{"formula": "Bi₂SnGa₂", "sg": "I4/mmm", "case": "Ge_{Sn}, 1 in 5", "xc": "r²SCAN", "density of states within about 0.4 eV of the Fermi level [states/eV per atom]": 0.510}
{"formula": "Ba3Au3Ag2", "sg": "Cmcm", "xc": "HSE", "density of states within about 0.4 eV of the Fermi level [states/eV per atom]": 0.389}
{"formula": "Sn₃Au₄", "sg": "I4̄3d", "case": "Sb_{Sn}, 1 in 12", "xc": "HSE12", "density of states within about 0.4 eV of the Fermi level [states/eV per atom]": 0.304}
{"formula": "Si₃CSn₂", "sg": "Cm", "xc": "MS-B86bl", "density of states within about 0.4 eV of the Fermi level [states/eV per atom]": 0.075}
{"formula": "Ir₃Cr", "sg": "Pm3̄m", "case": "In_{Cr}, 1 in 8", "xc": "MS-PBEl", "density of states within about 0.4 eV of the Fermi level [states/eV per atom]": 0.742, "spin polarisation near the Fermi level [%]": 23.25, "net spin moment of the cell [μB]": 8.559, "largest spin moment on one atom [μB]": 2.249}
{"formula": "Sc2IrNi3", "sg": "R-3m", "xc": "rMS-RPBEl", "density of states within about 0.4 eV of the Fermi level [states/eV per atom]": 0.871}
{"formula": "RuTa₃Se₈", "sg": "Cm", "xc": "optB88-vdW", "density of states within about 0.4 eV of the Fermi level [states/eV per atom]": 0.457}
{"formula": "SnY₈Sb₃Te₄", "sg": "R3̄m", "xc": "HSE", "density of states within about 0.4 eV of the Fermi level [states/eV per atom]": 0.292}
{"formula": "In₃Sr₇O₂", "sg": "P2/m", "case": "Sn_{In} (next to 2 In and 10 Sr), 1 in 6", "xc": "GGA-PBEsol", "density of states within about 0.4 eV of the Fermi level [states/eV per atom]": 0.381}
{"formula": "Mo₂WTaN₄", "sg": "C2", "case": "V_{Mo}[0] (site 1 of 2), 24-atom cell", "xc": "HSE", "density of states within about 0.4 eV of the Fermi level [states/eV per atom]": 0.254}
{"formula": "PtNi₅PdGe₄", "sg": "P3m1", "case": "V_{Ni}[0] (next to 6 Ge, 4 Ni and 1 Pt), 33-atom cell", "xc": "HISS", "density of states within about 0.4 eV of the Fermi level [states/eV per atom]": 0.328}
{"formula": "ZnCuNiSr", "sg": "R3m", "case": "Al_{Zn}, 1 in 8", "xc": "HSE", "density of states within about 0.4 eV of the Fermi level [states/eV per atom]": 0.384}
{"formula": "PdCrW₂N", "sg": "P4/mmm", "xc": "r²SCAN", "density of states within about 0.4 eV of the Fermi level [states/eV per atom]": 0.828}
{"formula": "Al4Ti3C6", "sg": "R-3m", "case": "neutral Ti vacancy (site 1 of 2), 52-atom cell", "xc": "HSEsol", "density of states within about 0.4 eV of the Fermi level [states/eV per atom]": 0.182}
{"formula": "Ag₂Au₄Pd₅", "sg": "P1̄", "case": "Cu_{Ag}, 1 in 6", "xc": "GGA-PBEsol", "density of states within about 0.4 eV of the Fermi level [states/eV per atom]": 0.708}
{"formula": "Zr5Sb3Se", "sg": "P63/mcm", "case": "neutral Zr vacancy (5-fold site), 36-atom cell", "xc": "GGA-PBEsol", "density of states within about 0.4 eV of the Fermi level [states/eV per atom]": 0.599}